DFT results

Calculations on HfZr (P-3m1) with DFT-r2SCAN (remark: doubtful: it includes the strain energy of another functional's geometry) yield a ΔE_mix vs. P6/mmm Zr and P6/mmm Hf of -1.278 meV/atom.